Compound & Symmetry & System & Functional & Result & experimental value \\
\hline
LuZnFeO₄ & R3m & - & r2SCAN+U & site magnetic moment (max.) 3.86 μB; magnetisation μ0M 0.00 T; min(E_non-FM) − EFM -178 meV per magnetic atom & - \\
SrSiTeO₆ & P312 & - & QSGW with the vertex & Eg (QSGW with vertex corrections) 7.33 eV; lowest direct QP bandgap (QSGW incl. vertex correction) 7.50 eV & - \\
Sr3Ga2Si2 & Immm & - & r²SCAN & magnetic moment 0.00 Bohr magnetons per atom & - \\
(0001) corundum-type diindium trisulfide surface & - & - & r2SCAN+rVV10 & E_vac − E_CBM (semilocal DFT) 5.92 eV; ionisation energy I at the semilocal level 7.00 eV & - \\
Ca₂Zr₃O₈ & C2/m & neutral vacancy on the zirconium sublattice & r²SCAN & ΔM_tot per vacancy 0.00 μB & - \\
Pd₅SbSe & P4/mmm & - & r²SCAN & bulk modulus K 137 GPa & - \\
(112̄4) CaSmGa surface & P6₃/mmc & - & r²SCAN & ΔE_ads of undissociated NH₃ at the r²SCAN level -0.88 eV & - \\
(102) monoclinic silver antimony disulfide surface & C2/c & - & r2SCAN+rVV10 & specific surface energy 0.43 J m-2 & - \\
(111) LiSb₃O₈ surface & P2₁/c & - & r²SCAN & IP 7.57 eV & - \\
(210) Ti₃Nb₁₃ surface & Pm3̄m & - & r²SCAN & specific surface energy 2.25 J m-2 & - \\
RbNdS₂ & R3̄m & neutral vacancy on the sulfur sublattice, S-rich limit & r2SCAN+rVV10 & ΔEf 5.09 eV & - \\
(311) Heusler Ni₂NbGa surface & - & non-spin-polarized & r²SCAN & work function φ 4.46 eV & - \\
CuPtPSe₂ & Cmc2₁ & neutral vacancy on the copper sublattice & r²SCAN & ΔM_tot per vacancy 0.00 μB & - \\
CaCdO2 & Pnma & - & r²SCAN & average volume per atom 13.6 Å3/atom & - \\
CaIrBe & P4/nmm & - & r2SCAN+rVV10 & density 6.49 g/cm^3; cohesive energy Ec 5.03 eV atom⁻¹; DOS at the Fermi level 0.412 per eV per atom & - \\
W3MoS8 & P-6m2 & - & r2SCAN+D4 & average volume per atom 18.2 Å3/atom & - \\
(001) Ag₂HgGeTeSe₃ surface & Cm & - & r²SCAN & specific surface energy 0.23 J m-2 & - \\
Zn₈Ga₁₅SbO₃₂ & R3̄m & - & r2SCANh & density 6.24 g/cm^3; E_hull (compound itself excluded from the hull) 49 meV/atom & - \\
diberyllium carbide & Fm3̄m & - & r2SCAN+rVV10 & density 2.48 g/cm^3; E_hull (compound itself excluded from the hull) -297 meV/atom; cohesive energy Ec 5.46 eV atom⁻¹ & density 2.44 g/cm³ (ceramic, true specific gravity), cohesive energy 5.12 eV per atom (cubic, atomization energy from thermochemical data at 298 K) \\
Ca₅Pb₂SnBr₁₆ & Cm & - & HSEsol & average volume per atom 35.4 Å3/atom & - \\
Bi₃SbTe₆ & R3̄m & - & r2SCAN+rVV10 & minimum site-exchange energy of two unlike atoms -0.01 eV & - \\
(001) PbMg₂₄Zn₄Ni₃O₃₂ surface & I4/mmm & - & r2SCAN+U & specific surface energy 0.73 J m-2 & - \\
SbS2 & C2/m & - & optB86b-vdW & heat of formation -0.26 eV atom⁻¹ & - \\
NiZn₃ & I4/mmm & - & r²SCAN & magnetic moment 0.00 Bohr magnetons per atom & - \\
Ba₄MgSi₂N₆ & Fddd & - & QSGW with the vertex & Eg (QSGW with vertex corrections) 3.50 eV; lowest direct QP bandgap (QSGW incl. vertex correction) 3.66 eV & - \\
Mo3I8 & P21/c & - & r2SCAN+rVV10 & average volume per atom 35.3 Å3/atom & - \\
Ruddlesden–Popper Li₂SrTa₂O₇ & I4/mmm & - & r²SCAN & heat of formation -3.05 eV atom⁻¹ & - \\
BaPtSn & P2₁3 & - & r²SCAN & shear modulus 18 GPa; Young modulus 48 GPa & - \\
Mg2PtCu3 & R-3m & (11-23) surface & r²SCAN & specific surface energy 1.49 J m-2 & - \\
Ce₃B₂N₄ & Immm & - & r²SCAN & density 7.05 g/cm^3; E_hull (compound itself excluded from the hull) -17 meV/atom; DOS at the Fermi level 0.80 per eV per atom & density 6.86 g/cm³ (orthorhombic, single crystal, calculated from X-ray cell) \\
Sc₅Ru₆Sn & Cmmm & - & r²SCAN & surface energy for the energetically favored orientation and termination 1.41 J m-2 & - \\
MoCoGe & Pnma & - & r²SCAN & crystal elongation from the Wulff construction 1.01; flatness of the Wulff construction 1.01; Wulff-averaged surface energy 1.858 J m-2; formation energy E_f of 5 nm NPs 0.139 eV atom⁻¹ & - \\